According to DFT (r2SCAN), Ti2FeAu [P4/mmm] has a σ_abs/V for a small spherical nanoparticle in water at λ = 400–700 nm of 14 μm²/μm³ and a σ_abs/V for a small spherical nanoparticle in water at λ = 700–1350 nm of 6.2 μm²/μm³.
At the DFT (r2SCAN) level, Mg2NiGa2 [C2/m] shows a σ_abs/V for a small spherical nanoparticle in water at λ = 400–700 nm of 15 μm²/μm³ and a σ_abs/V for a small spherical nanoparticle in water at λ = 700–1350 nm of 4.1 μm²/μm³.
According to DFT (r2SCAN), Ni4AuZn3 [Pmma] has a σ_abs/V for a small spherical nanoparticle in water at λ = 400–700 nm of 20 μm²/μm³ and a σ_abs/V for a small spherical nanoparticle in water at λ = 700–1350 nm of 5.0 μm²/μm³.
According to DFT (r2SCAN), Pd2RhGe [Fmmm] has a σ_abs/V for a small spherical nanoparticle in water at λ = 400–700 nm of 13 μm²/μm³ and a σ_abs/V for a small spherical nanoparticle in water at λ = 700–1350 nm of 3.9 μm²/μm³.
According to r2SCAN+rVV10, Sc6Bi3Sb2Te [C2/m] has a σ_abs/V for a small spherical nanoparticle in water at λ = 400–700 nm of 12 μm²/μm³ and a σ_abs/V for a small spherical nanoparticle in water at λ = 700–1350 nm of 5.0 μm²/μm³.
According to DFT (r2SCAN), ScTiSi2 [Amm2] has a σ_abs/V for a small spherical nanoparticle in water at λ = 400–700 nm of 13 μm²/μm³ and a σ_abs/V for a small spherical nanoparticle in water at λ = 700–1350 nm of 6.1 μm²/μm³.
At the DFT (r2SCAN) level, Y2IrZn [Amm2] shows a σ_abs/V for a small spherical nanoparticle in water at λ = 400–700 nm of 19 μm²/μm³ and a σ_abs/V for a small spherical nanoparticle in water at λ = 700–1350 nm of 5.1 μm²/μm³.
At the DFT (r2SCAN) level, Y2Pt3AuAl4 [P-4m2] shows a σ_abs/V for a small spherical nanoparticle in water at λ = 400–700 nm of 30 μm²/μm³ and a σ_abs/V for a small spherical nanoparticle in water at λ = 700–1350 nm of 5.1 μm²/μm³.
At the DFT (r2SCAN) level, BaRuRhAs2 [I-4m2] shows a σ_abs/V for a small spherical nanoparticle in water at λ = 400–700 nm of 17 μm²/μm³ and a σ_abs/V for a small spherical nanoparticle in water at λ = 700–1350 nm of 5.5 μm²/μm³.
According to DFT (r2SCAN), SrCa2Cu2 [P4/mbm] has a σ_abs/V for a small spherical nanoparticle in water at λ = 400–700 nm of 40 μm²/μm³ and a σ_abs/V for a small spherical nanoparticle in water at λ = 700–1350 nm of 5.8 μm²/μm³.
According to DFT (r2SCAN), Sr2AuO3 [Immm] has a σ_abs/V for a small spherical nanoparticle in water at λ = 400–700 nm of 21 μm²/μm³ and a σ_abs/V for a small spherical nanoparticle in water at λ = 700–1350 nm of 1.6 μm²/μm³.
According to DFT (r2SCAN), AgAl7 [Fmmm] has a σ_abs/V for a small spherical nanoparticle in water at λ = 400–700 nm of 4.6 μm²/μm³ and a σ_abs/V for a small spherical nanoparticle in water at λ = 700–1350 nm of 1.2 μm²/μm³.